Computed values

PBEsol predicts that the (010) face of Mg<sub>3</sub>S<sub>2</sub>Se (Cc) (12.2 Å thick film) has a theoretical direct band gap of 3.016 eV.
LDA predicts that LaY3S6 (P21/m) has a theoretical direct band gap of 0.925 eV.
HSE06 gives the (110) surface of CaAg2TeSe4 (Imma) (5.7 Å film) a theoretical direct band gap of 1.742 eV.
PBEsol predicts that the (11-20) face of PbSnTe<sub>2</sub> (R3m) (4.4 Å thick film) has a theoretical direct band gap of 0.821 eV.
r²SCAN+rVV10 predicts that the (100) surface of BaPdO3 (C2/m) (4.9 Å film) has a theoretical direct band gap of 1.983 eV.
HSE03 predicts that a two-dimensional (2D) nanosheet of Cl<sub>2</sub>Lu<sub>2</sub>Pb (R-3m) (thickness of 2 layers) (remark: doubtful: the gap is so narrow that the bands may be crossed or inverted) has a theoretical direct band gap of 0.907 eV.
PBEsol predicts that a two-dimensional (2D) nanosheet of BaC<sub>2</sub>F<sub>2</sub>O<sub>6</sub>Pb<sub>2</sub> (R-3m) (thickness of 3 layers) has a theoretical direct band gap of 3.909 eV.
r²SCAN gives the (100) face of Br<sub>2</sub>Cl<sub>4</sub>Rb<sub>2</sub>Ti (I4/mmm) (7.1 Å thick film) a theoretical direct band gap of 2.265 eV.
HSE06 gives a (11-20) slab of CuIrS<sub>2</sub> (~14 Å thick, indexed on the ordered crystal's axes, outermost Ir replaced by Rh) a theoretical direct band gap of 1.081 eV.
MVS gives the (100) face of AgAs<sub>2</sub>LiRa (I-4m2) (9.2 Å thick film) a theoretical direct band gap of 0.285 eV.
r²SCAN predicts that the (001) face of AlN<sub>4</sub>Sc<sub>3</sub> (Pmmn) (12.3 Å thick film) has a theoretical direct band gap of 0.943 eV.
HSE12 predicts that a sheet of ScSiSe3 (R-3) (2 layers) has a theoretical direct band gap of 2.511 eV.